Calculated properties

Q: What does PBE with independent particles and HSE06's gap, at 589 nm give for AlSF (P-6m2) (gap: HSE06, wavelength: 589, thickness: 500)?
A: The n at 589 nm is 1.94 and the Δn at 589 nm is 0.299.

Task: estimate the PBE with independent particles and HSE06's gap, at 589 nm result for K3ICl4 (P-3m1) (gap: HSE06, wavelength: 589, thickness: 500).
Answer: n at 589 nm 1.69 and Δn at 589 nm 0.392

Q: What does r²SCAN with independent particles and HSE06's gap, at 589 nm give for NbOBr2 (P-1) (gap: HSE06, wavelength: 589, thickness: 500)?
A: The n at 589 nm is 2.61 and the Δn at 589 nm is 0.637.

Q: What does r²SCAN+rVV10 with independent particles and r²SCAN+rVV10's gap, at 589 nm give for InGaTe5 (I-4) (gap: own, wavelength: 589, thickness: 500)?
A: The n at 589 nm is 5.74 and the Δn at 589 nm is 2.377.

Task: estimate the r²SCAN+rVV10 with independent particles and HSE06's gap, at 589 nm result for Tl3NbTe4 (I-43m) (gap: HSE06, wavelength: 589, thickness: 500).
Answer: n at 589 nm 4.25 and Δn at 589 nm 0.000

Q: What does PBE with independent particles and HSE06's gap, at 589 nm give for KMg4As3 (R-3m) (gap: HSE06, wavelength: 589, thickness: 500)?
A: The n at 589 nm is 3.14 and the Δn at 589 nm is 0.078.

Task: estimate the r²SCAN with independent particles and LDA's gap, at 589 nm result for Ca2ZnH6 (Fm-3m) (gap: own, wavelength: 589, thickness: 500).
Answer: n at 589 nm 3.11 and Δn at 589 nm 0.000

Q: What does r²SCAN+rVV10 with independent particles and HSE06's gap, at 589 nm give for In2ZrCl6 (Fm-3m) (gap: HSE06, wavelength: 589, thickness: 500)?
A: The n at 589 nm is 2.16 and the Δn at 589 nm is 0.000.

Task: estimate the r²SCAN with independent particles and HSE06's gap, at 589 nm result for TlAsSe2 (Cm) (gap: HSE06, wavelength: 589, thickness: 500).
Answer: n at 589 nm 4.80 and Δn at 589 nm 1.111

Task: estimate the r²SCAN+rVV10 with independent particles and HSE06's gap, at 589 nm result for vacancy-ordered double perovskite cesium hexachlorotellurate(IV) (gap: HSE06, wavelength: 589, thickness: 500).
Answer: n at 589 nm 2.09 and Δn at 589 nm 0.000

Q: What does r²SCAN with independent particles and HSE06's gap, at 589 nm give for Cu3TaTe2Se2 (Cmm2) (gap: HSE06, wavelength: 589, thickness: 500)?
A: The n at 589 nm is 3.17 and the Δn at 589 nm is 0.169.

Q: What does r²SCAN with independent particles and HSE06's gap, at 589 nm give for lithium magnesium nitride (R-3m) (gap: HSE06, wavelength: 589, thickness: 500)?
A: The n at 589 nm is 2.22 and the Δn at 589 nm is 0.123.